DFT results

Q: What does r²SCAN+D3(BJ) give for an aluminum-on-tin substitution (site 1 of 2) in Sn2GeSSe5 (P3m1, #156) (1 in 8)?
A: The lattice parameter a is 3.692 Å, the unit cell dimension c is 18.57 Å, the average of the 6 shortest interatomic distances from the doping site is 2.572 Å and the per-atom volume change ΔV/V_0 is -1.426 %.

Q: What does r²SCAN+SOC give for a Sr2NiGe2(010) slab (C2/m, #12) (4.3 Å film)?
A: The work function Φ is 2.54 eV.

Task: estimate the DFT-PBEsol result for Ni5Sn (Cmmm).
Answer: average volume per atom 11.7 Å^3/atom

Q: What does DFT-HSE06 give for a WMoCr(11-20) slab (P3m1, #156) (6.5 Å film)?
A: The work function Φ is 4.86 eV.

Task: estimate the DFT-PBEsol result for a neutral Co-on-Pt antisite (next to 4 Co, 4 Fe, 2 Ni and 2 Pt) in Fe3Co2Pt2Ni5 (Pmm2) (48-atom cell).
Answer: mean density of states in a window of roughly ±0.4 eV centred on E_F 0.852 states/eV per atom, spin polarization near E_F -41.69 %, net spin magnetic moment per cell 63.08 μB and largest local magnetic moment (spin contribution) 2.927 μB

Task: estimate the DFT (LDA) result for a LaRuGe(100) slab (P4/nmm, #129) (8.6 Å film).
Answer: mean density of states in a window of roughly ±0.2 eV centred on E_F 0.668 states/eV per atom

Q: What does DFT-r2SCAN give for Ru substituting for Nb in AlB2-type NbB2 (P6/mmm) (12.5% Ru)?
A: The mean density of states in a window of roughly ±0.4 eV centred on E_F is 0.312 states/eV per atom.

Task: estimate the SevenNet-0 (machine-learned potential) result for a Ta7Mo(100) slab (I4/mmm, #139) (11.5 Å film).
Answer: E_surf 2.35 J m⁻²

Q: What does r²SCAN+D3(BJ)-ATM give for a mercury-on-indium substitution (9-fold site) in LaPtIn3 (I4mm, #107) (1 in 15)?
A: The mean density of states in a window of roughly ±0.4 eV centred on E_F is 0.447 states/eV per atom.

Task: estimate the r²SCAN+D3(BJ) result for HfTaSe (P4/nmm, #129).
Answer: mean density of states in a window of roughly ±0.4 eV centred on E_F 0.553 states/eV per atom

Q: What does DFT-HSE06 give for a neutral zinc-on-carbon antisite in Nb4ZnAlC2 (P-6m2, #187) (32-atom cell)?
A: The mean density of states in a window of roughly ±0.4 eV centred on E_F is 0.355 states/eV per atom.

Task: estimate the DFT (LDA) result for an AgAsO3(110) slab (C2/m, #12) (16.3 Å film).
Answer: E_vac − E_VBM 6.57 eV

Task: estimate the TM result for a Zr3Ta2C5(100) slab (C2/m, #12) (14.0 Å film).
Answer: work function Φ 4.59 eV

Task: estimate the DFT-r2SCAN result for the (100) surface of CsAsF4 (C2) (19.0 Å film).
Answer: E_surf 0.10 J m⁻²

Q: What does DFT-PBEsol give for NaPrO2 (I4_1/amd, #141)?
A: The largest local magnetic moment (spin contribution) is 1.879 μB.

Q: What does OFR2 give for a Pd8Cu(110) slab (I4/mmm, #139) (17.3 Å film)?
A: The work function Φ is 5.06 eV.

Q: What does AM05 give for a monoclinic wolframite-type CuWO4(001) slab (P2/c, #13) (5.0 Å film) (remark: not the ground state; doubtful)?
A: The work function Φ is 7.03 eV.

Q: What does DFT-HSE06 give for a palladium-on-copper substitution in RuCu3Al8 (Pm-3m, #221) (1 in 6)?
A: The ΔE_sub is -1.63 eV.

Task: estimate the DFT-HSE06 result for a Pd8AgGa2(110) slab (C2/m, #12) (7.6 Å film).
Answer: theoretical electronic band gap 0.00 eV

Task: estimate the HISS result for Na2YScSe4 (P2/m, #10).
Answer: compression modulus 45 GPa

Q: What does DFT-HSE06 give for a CsThS2F(010) slab (P2_1/m, #11) (4.2 Å film)?
A: The E_vac − E_VBM is 5.45 eV.

Task: estimate the DFT-HSE06 result for a zinc-on-gallium substitution (site 1 of 2) in CdGa2Se2Te2 (P1, #1) (1 in 10).
Answer: theoretical max. energy gap near E_F 1.827 eV and theoretical ε(lowest unoccupied) − ε(highest occupied) 0.000 eV

Task: estimate the SevenNet-l3i5 (machine-learned potential) result for a Ta5W3(110) slab (P4/mmm, #123) (11.4 Å film).
Answer: E_surf 2.40 J m⁻²

Q: What does DFT-PBEsol give for a TiFeP(10-10) slab (P-62m, #189) (15.3 Å film)?
A: The E_surf is 2.93 J m⁻².